First-principles data

Task: estimate the HSE06 on r2SCAN geometries result for an In atom (bonded to 4 O and 2 H; to 5 O without the defect; 1.88 Å from the defect) at an O vacancy holding two H (charge 0; as two H on metals; the missing O was bonded to 4 In; nearest metals In at 2.1 Å, In at 2.2 Å, In at 2.3 Å, In at 2.3 Å and In at 3.4 Å) in a-In–Ga–Zn–O with cation ratio In:Ga:Zn = 10:1:1 (remark: such values missed their lab check, which had only other elements; a learned potential made the glass).
Answer: ¹¹⁵In quadrupole coupling C_Q (eQV_zz/h) -138 MHz

Task: estimate the r2SCAN+rVV10 result for ZrO2 (polar orthorhombic Pca2₁) doped with Sr on 3.12% of the cation sublattice and charge-balanced by vacancies on 1.56% of O sites (cell and ions relaxed to zero stress, single Zr31SrO63 SQS cell) (remark: not checked against measurements).
Answer: bulk modulus K (VRH) 201 GPa and GH 102 GPa

Q: What does r2SCAN-D4//ωB97X-D3(BJ) give for the gas-phase ion-pair formation e⁻ + Zn(OH)(acac) → Zn(OH)⁺ + acac⁻ + e⁻ (acac: acetylacetonato) (remark: not checked against measurements)?
A: The thermochemical threshold at 0 K is 10.16 eV.

Task: estimate the B2GP-PLYP-D3(BJ)//ωB97X-D3(BJ) result for the gas-phase dissociative electron attachment e⁻ + SiF2(NEtMe) → SiF2 + NEtMe⁻ (remark: not checked against measurements).
Answer: thermochemical threshold at 0 K 1.51 eV

Task: estimate the B3LYP-D4/C-PCM result for the intermediate in the aqueous cleavage of the Si-O bond of Si(OH)3-OCH3 (a cluster model of deposited SiO2) by F⁻ (3 further explicit waters, etchant at 1 mol/L, associative path; at this point: adduct).
Answer: r(Si–O_leaving) 1.735 angstrom, interatomic distance between Si and F in the new bond 1.772 angstrom and angle between the newly formed bond and the leaving-group bond 177 deg

Task: estimate the transition-state theory on optB88-vdW//r2SCAN+rVV10 result for the reaction [C6H13S]* + HfCp(NMe2)3 → NMe2* + [C6H13S]Hf(C5H5)(NMe2)2 (HfCp(NMe2)3 = (cyclopentadienyl)tris(dimethylamido)hafnium) at a full inhibitor layer of hexanethiol (bound by HexSH → C6H13S* + ½ H2; 5.7 per nm²) on clean Ru(0001) (1.57 nm² surface unit cell, gas-phase pressure of 10 Pa) (remark: not checked against measurements; from a constrained structure, not a true saddle; with estimated vibrations).
Answer: base-10 logarithm of the unimolecular rate constant from the adsorbed state in s⁻¹ at 250 °C -84.8

Task: estimate the LAK on r2SCAN geometries result for an O atom (bonded to 1 Ga and 3 Zn; 3.93 Å from the defect) at interstitial H (charge +1; as a hydroxyl; nearest metals Zn at 2.4 Å, In at 2.6 Å, In at 2.7 Å, Zn at 2.9 Å and Zn at 3.0 Å) in amorphous InGaZnO4 (cooled at 3 K/ps) (remark: such values missed their lab check; a learned potential made the glass).
Answer: ¹⁷O quadrupole coupling constant (C_Q) 1.70 MHz

Task: estimate the r2SCAN+rVV10 result for GaEt3 adsorbed on α-cristobalite SiO2(101) with 4.9 single silanols per nm² (0.61 intact molecules per nm²).
Answer: slab deformation energy 0.14 eV, adsorbate distortion energy 0.12 eV, E_int between the deformed adsorbate and surface -1.26 eV and nonlocal dispersion component of E_ads -0.43 eV

Task: estimate the HSE06 on r2SCAN+rVV10 geometries result for Y-substituted Al0.67Sc0.33N in the layered hexagonal phase, kept flat, with Y at 16.7% cation-site occupancy (cell and ions relaxed to zero stress, single Al24Sc16Y8N48 SQS cell) (remark: not checked against measurements).
Answer: valence band top measured from that of the wurtzite phase, using anion alignment 1.16 eV and LUMO level relative to the wurtzite phase's LUMO, aligned at the anions -0.68 eV

Task: estimate the DD-RSH-CAM result for B at the F position (BF) in cubic CaF2 (remark: this charge state isn't settled).
Answer: r_min(B–F), charge state q = +4 1.36 angstrom, magnitude of the B displacement from its lattice site for defect charge +4 0.65 angstrom, r_min(B–F), charge state q = +2 1.46 angstrom, magnitude of the B displacement from its lattice site for defect charge +2 0.45 angstrom, r_min(B–F), charge state q = +1 1.37 angstrom and magnitude of the B displacement from its lattice site for defect charge +1 0.55 angstrom

Q: What does PBE0-D3(BJ) on r2SCAN+rVV10 geometries give for the reaction Si-O + HF → Si-F + H-O of one molecule with one Si-O bond in a-Zn2SiO4 (reaction at Si in 4-fold O coordination, cleaving a representative 1.63 Å bond to O that is linked to 1 Si and 2 Zn at 122° and 129° to the cleaved bond) (remark: barely checked against measurements; a learned potential made the glass; other bonds change too; probably about 0.2 eV too low, to judge by coupled cluster on molecules; the search is unsure in glasses with a metal; a higher saddle may lie on the way)?
A: The energy of the transition state with respect to the separated reactants (free molecule and glass) is 1.49 eV.

Q: What does PBE0-D3(BJ)/SMD//B3LYP-D4 give for the aqueous cleavage of the Si-Cl bond of Si(SiH3)3-Cl (a cluster model of silicon after a halogen's etch) by water (helped by F⁻) (1 M etchant, +3 explicit H2O, direct reaction, no adduct formed) (remark: this method missed its lab check; the change with temperature is unreliable; rough, as its top isn't a saddle)?
A: The log10 of the Eyring rate constant per bond (s⁻¹) at 80 °C and 1 M etchant is 4.3.

Q: What does rev-vdW-DF2 give for Co(CH2CHCH)_ad on the mixed Co–Si termination of CoSi(100) already covered by Si adatoms at an areal density of 15.4 nm⁻² (supercell area of 1.17 nm²) (remark: this method missed its lab check on clean surfaces; the surface itself rearranges)?
A: The formation energy E_f with respect to solid cobalt and gaseous CH4 and H2 is 1.94 eV and the change in E_ads with respect to the pristine surface (positive = less strongly bound) is -1.15 eV.

Task: estimate the r2SCAN + SOC + Boltzmann transport result for CaAg [Cmcm] (remark: the same calculation in r2SCAN missed its lab check).
Answer: λa at 295 K, electron mean free path from (ρλ)_a/ρph,a 11.5 nm, λb at 295 K, electron mean free path from (ρλ)_b/ρph,b 11.3 nm, electron mean free path in the c direction at 295 K, as the ρλ product over the electron-phonon resistivity 13.3 nm, electron mean free path along [100], weighted by contribution to the current, at 295 K 13.5 nm, current-weighted electron mean free path along the b axis at 295 K 13.5 nm and current-weighted electron mean free path along the c axis at 295 K 14.6 nm

Task: estimate the r2SCAN+rVV10 result for the etch step COF2(g) → COF (on 1 Mg and 1 O) + F (on 2 Mg) (COF2 breaking its C-F bond) on unpassivated MgO(100) surface (cell area 1.41 nm²) (remark: the product is barely a minimum; charges from the smooth valence density).
Answer: total Bader charge Q of the gas-derived atoms in the adsorbed-product structure -0.43 e

Task: estimate the PBEsol + harmonic transition-state theory on rescaled r2SCAN geometries and vibrations result for an additional O atom in a-W2C (mean of per-cell values, not corrected for tunneling) (remark: not checked against measurements; an unconverged hop may be higher; for H in metallic glasses such barriers are mostly above the measured ones; a learned potential made the glass; may be off by several orders of magnitude).
Answer: log₁₀(D/m² s⁻¹) at 25 °C -47.3, log₁₀(D/m² s⁻¹) at 100 °C -39.1 and log₁₀(D/m² s⁻¹) at 400 °C -24.6

Q: What does DFT-r2SCAN give for Cl at the O position (ClO) in B-Ta2O5 [C2/c] (occupying 4e with 2 Ta neighbours at an average 1.91 Å)?
A: The r_min(Cl–Ta), charge state q = +1 is 2.42 angstrom, the magnitude of the Cl displacement from its lattice site for defect charge +1 is 0.48 angstrom, the r_min(Cl–Ta), charge state q = 0 is 2.40 angstrom and the magnitude of the Cl displacement from its lattice site for defect charge 0 is 0.54 angstrom.

Task: estimate the rev-vdW-DF2 result for SiBr3 adsorbed on the Si-terminated TaSi2(10-12) surface.
Answer: d_min(Si–Ta), adsorbate Si to surface Ta 2.57 angstrom, d_min(Br–Ta), adsorbate Br to surface Ta 2.96 angstrom and r_max(Br–Si), adsorbate-internal bonds 2.45 angstrom

Q: What does DFT-HSE06 give for a vacancy of Se in free-standing monolayer 1T-ZrSe2?
A: The stable defect charge q (EF = midgap) is 2 e, the most positive stable charge state is 2 e and the smallest stable q (signed) is 0.00 e.

Q: What does HSE06 ΔSCF give for an O atom (bonded to 2 Si at 1.63 Å with an angle of 151°; 0.2 Å into the Si from the Si/SiO2 interface at the channel's lower face) in a stack of HfO2/SiO2 on Si(001) (model 2) (remark: atoms' shifts narrowly missed their lab check; one small model of the interface; includes this model's interface dipole)?
A: The O 1s photoelectron peak shift in binding energy, zeroed at the mean line within the amorphous SiO2 film on the channel's upper side is -1.44 eV.

Q: What does DFT-PBEsol give for a single antimony atom on the clean, distorted (100) face of cubic TaN (before reaction with the surface) (remark: the same calculation in r2SCAN+rVV10 missed its lab check; a soft, vacancy-free slab, unlike the real crystal)?
A: The energy gain on adsorption of an isolated atom, E(slab) + E(free atom) − E(adatom/slab) is 3.24 eV.

Q: What does HSE06-D3//r2SCAN+rVV10 give for C2H4 adsorbed on bare α-Al2O3(0001) (coverage 0.73 per nm², intact)?
A: The ΔE_ads (negative means binding) is -0.94 eV.

Q: What does detailed balance with unit sticking on rev-vdW-DF2 give for SiCl3I adsorbed on the Si-terminated CoSi2(111) surface (remark: this method missed its lab check on binding energies)?
A: The log10(kd/s⁻¹) for desorption at 200 °C is 12.2, the log10(kd/s⁻¹) for desorption at 300 °C is 12.9 and the log10(kd/s⁻¹) for desorption at 400 °C is 13.4.

Task: estimate the DFT-r2SCAN result for a vacancy of O in monoclinic ZrO2 [P21/c] (in its lowest form at each charge) (remark: the supercell may bias an open shell's anisotropy; not checked against measurements).
Answer: lowest diagonal component of the elastic dipole tensor in its principal axes, for charge state +1 and a Fermi level at the valence band edge (positive if it swells the crystal) -3.7 eV, intermediate principal value of the elastic dipole tensor (positive = expansive) for charge state +1, Fermi level at the VBM -1.1 eV and largest principal value of the elastic dipole tensor in charge state +1 with the Fermi level at the VBM (positive for lattice expansion) 0.4 eV

Q: What does DFT-r2SCAN give for an O atom (bonded to 3 In; 3.31 Å from the defect) at interstitial H (charge -1; as a hydroxyl; nearest metals In at 2.6 Å, In at 2.8 Å, In at 2.9 Å, Ga at 3.0 Å and In at 3.1 Å) in a-In–Ga–Zn–O with cation ratio In:Ga:Zn = 2:2:1 (remark: such values missed their lab check; a learned potential made the glass; the structure isn't a minimum in HSE06; metals trap two of the electrons, and in HSE06 such forms are almost never as stable as charge +1; includes a lasting rearrangement of the glass)?
A: The ¹⁷O quadrupole coupling constant (C_Q) is 6.79 MHz and the electric field gradient asymmetry parameter is 0.17.

Q: What does DLPNO-CCSD(T)/CBS//B3LYP-D4 plus ωB97M-V/SMD solvation give for Si–N bond cleavage by aqueous HF2⁻ in the silicon nitride cluster model Si(OH)3-NHSiH3 (3 extra explicit H2O, [etchant] = 1 M, associative alternative to the lowest pathway found) (remark: this method missed its lab check; ωB97M-V's Si-N barriers are far below those from measured etch rates)?
A: The Gibbs free energy barrier at 25 °C (largest rise from the reactants or any preceding minimum) is 71.7 kJ/mol.

Q: What does RPBE//rev-vdW-DF2 give for Al(CH3)3 on Rh(211) (remark: the same calculation in rev-vdW-DF2 missed its lab check on binding energies; some starts fell apart, so it may be short-lived)?
A: The ΔG_ads (harmonic approximation, 200 °C, 10 Pa) is 0.65 eV, the ΔG_ads (harmonic approximation, 300 °C, 10 Pa) is 0.94 eV and the ΔG_ads (harmonic approximation, 400 °C, 10 Pa) is 1.23 eV.

Q: What does DD-r2SCAN + one-dimensional multiphonon theory with HSE06 coupling give for Ir at the Ga position (IrGa) in GaN (net magnetization 1 μB (q = +1), 2 μB (q = 0)) (remark: from an extrapolated curve; other routes probably dominate; such values missed their lab check badly, and real capture can be far faster)?
A: The σn (direct multiphonon, 300 K, q = +1) is 6.7e-18 cm² and the σp(T = 300 K) for direct multiphonon capture of a hole at a defect of charge 0 is 2.9e-22 cm².

Task: estimate the r2SCAN+rVV10 result for the reaction C7H5O2* + H* → PhCOOH at a full inhibitor layer of benzoic acid (bound by PhCOOH + NH2* → C7H5O2* + NH3; 4.3 per nm²) on amorphous Si3N4 film surface with NH2 and NH site densities of 4.3 and 4.3 nm⁻², respectively (surface cell area 1.16 nm²) (remark: this method missed its lab check on layers' densities and losses; its edge-sharing tetrahedra may be unusually reactive; one patch of a glass that a learned potential made; the saddle may be that of another motion; the slab has a lower form).
Answer: activation energy barrier 2.51 eV

Q: What does DFT-r2SCAN give for the Al-terminated (111) surface of CsCl-type NiAl with one Cl adatom per supercell (in-plane cell area 128 Å²)?
A: The mean Al-Cl bond length between added atoms and substrate is 2.13 angstrom.

Q: What does r2SCAN+rVV10 give for one Ta atom on free-standing 1H-MoS2 single layer with one column of S (upper and lower) substituted by O (activated state for permeation through the membrane)?
A: The distance from the sheet's mid-plane is 1.06 angstrom, the Bader charge on the Ta atom is 1.88 e, the Hirshfeld atomic spin moment, Ta is 0.18 Bohr magnetons, the total magnetic moment is 1 Bohr magnetons, the d_min(Ta–O) is 1.91 angstrom and the d_min(Ta–S) is 2.37 angstrom.

Task: estimate the harmonic transition-state theory on RPBE//rev-vdW-DF2 result for the reaction SiClI2* → SiI2* + Cl* on Si-terminated NiSi2(111) (remark: a reactant or product has no intact minimum).
Answer: log10 of the forward rate coefficient in s⁻¹ at 200 °C 5.6, log10 of the forward rate coefficient in s⁻¹ at 300 °C 6.9 and log10 of the forward rate coefficient in s⁻¹ at 400 °C 7.8